| formula | symmetry | case | functional | remark | result |
|---|---|---|---|---|---|
| CSi2 | I41/amd | - | DFT-r2SCAN | - | mass per unit volume 2.884 g/cm^3; average nearest-neighbor distance 1.942 Å; cell parameter a 3.311 Å; lattice parameter c 14.32 Å; average of the 4 shortest interatomic distances from the C site 1.942 Å |
| MgIn5O8 | F-43m | - | BLYP | doubtful: it includes the strain energy of another functional's geometry | heat of formation -1.69 eV per atom |
| Sn3PtS7Te | R3m | - | DFT-HSE06 | - | theoretical minimum direct band gap 1.085 eV |
| MgCu2SnTe4 | I-4 | - | DFT-HSE06 | - | electron band mass 0.22 m_e |
| Zr3Nb3N4 | R32 | - | DFT-HSE06 | - | DOS near EF (about ±0.2 eV) 0.381 states/eV per atom |
| HfTiSi4C6 | Cm | - | DFT-r2SCAN | - | average of the 4 shortest interatomic distances from the Ti site 2.054 Å |
| ordered CdS0.4Se0.6 | R3m | - | DFT-PBEsol | - | softest optical mode frequency at q = 0 (negative if unstable) 24.81 cm^-1; orientation-averaged phonon thermal conductivity at 300 K 6.342 W/(m K); lattice thermal conductivity κ⊥ (normal to c) at 300 K 6.461 W/(m K); mean κ_lat of the monoisotopic crystal at T = 300 K 6.485 W/(m K) |
| Na2HfSeO6 | R-3 | in the unit cell of Na2HfTeO6 | HISS+SOC | - | theoretical band gap Eg 4.42 eV |
| Ba2PtAu | Amm2 | under 6 GPa pressure | optB88-vdW | - | DOS near EF (about ±0.2 eV) 0.513 states/eV per atom; average Fermi velocity 5.620 10⁵ m/s |
| ZrGeO4 | I-4m2 | - | DFT-HSE06 | - | theoretical minimum direct band gap 5.238 eV |
| ZrVAs2 | P6_3mc | in the unit cell of ZrTiAs2 | PBEsol+SOC | - | total magnetic moment per atom 0.35 Bohr magnetons per atom |
| CsKRb2Li4Te4 | I4mm | (001) biaxial strain, ε = -0.75% | DD-PBE0 | - | theoretical minimum direct band gap 3.716 eV |
| Ti2Ge5C7 | R3m | -1.2% biaxial strain in the (0001) plane | DFT-PBEsol | - | ε(0) 16.4 |
| K2ScH5 | P4/mmm | on the lattice of K2AlH5 | LDA (VWN) | - | theoretical minimum direct band gap 1.579 eV |
| MgPtNiZn | I-4m2 | - | DFT-PBEsol | - | compression modulus 149 GPa |
| LiCo2Ge | I4/mmm | - | DFT-HSE06 | - | theoretical band gap Eg 0.00 eV |